Calculated properties

Task: estimate the optB88-vdW//rev-vdW-DF2 result for the reaction CHOH* → CH* + OH* on Ru(10-15) (remark: the same calculation in rev-vdW-DF2 missed its lab check).
Answer: activation barrier from the adsorbed reactant 0.50 eV